Calculated properties

Task: estimate the TPSS result for Pb₆SnO₈ in Fm3̄m.
Answer: volume 18 Å³/atom

Q: What does PBEsol give for Y₃As₂Bi in P3̄m1 (ordering with P3̄m1 symmetry, 33% of pairs unlike)?
A: The volume is 26 Å³/atom.

Task: estimate the PBEsol result for RuPd8 in I4/mmm.
Answer: volume 14 Å³/atom

Q: What does HSE06 give for InSiO₃ in P3̄1m?
A: The volume is 14 Å³/atom.

Q: What does MACE-MPA-0 (machine-learned potential) give for ordered Zn₀.₄Cd₀.₆S₀.₆Se₀.₄ in Imm2?
A: The volume is 25 Å³/atom.

Task: estimate the r2SCAN result for Ag₂CuSnTe₄ in Aem2.
Answer: volume 31 Å³/atom

Q: What does PBEsol give for Ru4Rh in I4/m?
A: The volume is 13 Å³/atom.

Q: What does PET-OMat-S (machine-learned potential) give for zinc gallium selenide (ZnGa₂Se₄) in Fd3̄m (-1.5% uniaxial strain parallel to [110])?
A: The volume is 23 Å³/atom.